Calculated properties

- ZB GaAs, complex formed by an As antisite on the Ga site and As-site O, charge -1: DFT (r2SCAN) Bader partial charge q on one arsenic atom lying 1.4 Å from the defect center 0.09 e, Bader partial charge q on one gallium atom lying 2.2 Å from the defect center 0.69 e, avg. Bader charge (2 Ga sites, 2.6 Å from defect center) 0.96 e, As QTAIM charge (single atom, 3.5 Å from the defect centre, lower-valued of 2 site types there) -0.58 e, As Bader charge averaged over 2 atoms of the type with the higher signed value among 2 types 3.5 Å from the defect center -0.52 e, Bader partial charge q on one arsenic atom lying 3.8 Å from the defect center -0.68 e
- Pt [Fm-3m, No. 225], As on Pt's site at the coherent twin boundary on (111): DFT (r2SCAN) Q_Bader(As), site nearest the fault plane 0.51 e, nearest-neighbour distance of As at the site closest to the fault plane 2.616 Å, Q_Bader(As), far from the fault 0.51 e, nearest-neighbor distance of As far from the fault 2.655 Å, ΔV_rel at a site remote from the fault plane 1.1 Å3